{"compound": "Rh2Ti2AsP", "space_group": "P-4m2", "method": "GGA-PBEsol", "volume [Å³/atom]": 15.9}
{"compound": "nickel titanium oxide NiTi2O5", "space_group": "Cmcm", "method": "GAM", "max. atomic spin moment m_s [μ_B]": 1.517}
{"compound": "intermetallic RhPt2(001) surface", "space_group": "I4_1/amd", "system": "11.6 Å thin film", "method": "GGA-PBEsol", "specific surface energy [J m-2]": 2.62}
{"compound": "intermetallic YHfCu4(110) surface", "space_group": "P4/mmm", "system": "9.4 Å thin film", "method": "SG4", "E_vac − E_F [eV]": 3.68}
{"compound": "GaSF", "system": "Ga-site Ge (GeGa) in a sheet, 1 of 12 replaced", "method": "GGA-PBEsol", "total spin moment m_s of the cell [μ_B]": 1, "max. atomic spin moment m_s [μ_B]": 0.165}
{"compound": "intermetallic MgZrZn2(110) surface", "space_group": "Fm-3m", "system": "6.9 Å thin film", "method": "r²SCAN+D3(BJ)", "E_vac − E_F [eV]": 4.48}
{"compound": "ytterbium copper antimonide YbCuSb", "space_group": "Cmc2_1", "method": "BEEF-vdW", "mean density of states in a window of roughly ±0.4 eV centred on E_F [states/eV per atom]": 0.080}
{"compound": "molybdenum gallium boride Mo3GaB3", "space_group": "Imm2", "method": "HSE12s", "remark": "doubtful: it includes the strain energy of another functional's geometry", "enthalpy of mixing ΔH_mix from the Immm end members Mo3B4 and Mo3Ga4 [meV per atom]": 21.14}
{"compound": "CaMg3O12", "space_group": "C2", "method": "MACE-MPA-0+D3(BJ) (machine-learned potential)", "formation enthalpy [eV atom⁻¹]": -1.39}
{"compound": "SrCaMg4Al4N8", "space_group": "P1", "method": "HSE", "volume [Å³/atom]": 12.1}
{"compound": "intermetallic HfZrFe2Cu", "space_group": "Cc", "method": "r²SCAN", "formation enthalpy [eV atom⁻¹]": 0.12}
{"compound": "Sc2TeSe(11-20) surface", "space_group": "R-3m", "system": "13.8 Å thin film", "method": "r²SCAN+D3(BJ)", "mean density of states in a window of roughly ±0.2 eV centred on E_F [states/eV per atom]": 0.613}
{"compound": "intermetallic PdZn8(110) surface", "space_group": "I4/mmm", "system": "11.5 Å thin film", "method": "HISS", "calculated bandgap [eV]": 0.00}
{"compound": "Mg3BN3", "space_group": "P4/mmm", "system": "neutral B interstitial, 56-atom cell, from the pure elements", "method": "MACE-MPA-0 (machine-learned potential)", "defect formation enthalpy ΔH_f [eV]": 0.89}
{"compound": "scandium nickel gallium silicide Sc3NiGa3Si2", "space_group": "P31m", "system": "neutral Ga-on-Si antisite defect (GaSi), periodic cell with 27 atoms", "method": "r²SCAN+SOC", "mean density of states in a window of roughly ±0.4 eV centred on E_F [states/eV per atom]": 0.405}
{"compound": "yttrium cobalt germanide Y2Co3Ge", "space_group": "R-3m", "system": "Y-site Sc (ScY), 1 of 8 replaced", "method": "r²SCAN", "substitution energy [eV]": -0.40}
{"compound": "zirconium titanium oxide ZrTiO4", "system": "(110) slab, thickness ≈ 7 Å, indexed as {100} in the underlying tetragonal cell, S substituted for the outermost O", "method": "GGA-PBEsol", "ionization energy [eV]": 6.77}
{"compound": "Sn3AsTe2", "space_group": "I4/mmm", "method": "DFT-LDA", "remark": "without LO-TO splitting", "ω_max(Γ) [cm⁻¹]": 149}
{"compound": "intermetallic TaMn5Al4", "space_group": "P4/mmm", "method": "r²SCAN", "unit cell dimension a [Å]": 3.056, "c lattice constant [Å]": 14.44}
{"compound": "Sr5LuO12", "space_group": "Pm", "system": "far pair", "method": "GGA-PBEsol", "remark": "doubtful: the cells may differ in a second way, such as a distortion that only some of them made, so their differences needn't come from the stated change", "pair binding energy (negative = bound) [eV]": -1.061}
{"compound": "MnMg11B4N12", "space_group": "I4/mmm", "system": "middle one of the dopant pairs", "method": "SevenNet-l3i5 (machine-learned potential)", "pair binding energy (negative = bound) [eV]": 0.067}
{"compound": "intermetallic Co5InRhNi", "space_group": "Pm", "method": "GGA-PBEsol", "mean In–neighbor distance (12 nearest neighbors) [Å]": 2.665, "mean Rh–neighbor distance (12 nearest neighbors) [Å]": 2.638}
{"compound": "yttrium scandium aluminum nitride Y2Sc3AlN6", "space_group": "C2", "system": "neutral missing Al atom (VAl), periodic cell with 48 atoms", "method": "GGA-PBEsol", "remark": "doubtful: the moment doesn't fit the electron count, so bands are partly filled on this k-mesh", "calculated width of the largest electronic gap close to E_F [eV]": 0.609, "calculated highest occupied to lowest unoccupied eigenvalue gap [eV]": 0.000}
{"compound": "intermetallic Sc3ZrGa12", "space_group": "P4/mmm", "system": "neutral missing Ga atom (VGa) (site 2 of 5), periodic cell with 32 atoms", "method": "HSE", "remark": "doubtful", "mean density of states in a window of roughly ±0.4 eV centred on E_F [states/eV per atom]": 0.289}